First-principles data

formula & space group & case & method & volume [Å^3/atom] \\
\hline
tetragonal Cu2 Hg1 Se4 Si1 & I-4 & (001) in-plane biaxial strain of -0.8% & MACE-MPA-0+D3(BJ) (machine-learned potential) & 22 \\